Computed values

amorphous SiO2 with 4.1 OH/nm², MoO2Cl2 adsorbed on a full inhibitor layer of pyridine (bound by pyridine → pyridine*; 2.1 per nm²), less one molecule per cell,, 1.45 nm² periodic slab, gas held at 10 Pa
functional: transition-state theory on rev-vdW-DF2//r2SCAN+rVV10
remark: not checked against measurements; one patch of a glass that a learned potential made; the slab has a lower form; with estimated vibrations
log10 of the equilibrium fractional coverage by the intact molecule, ignoring reactions (400 °C): -6.9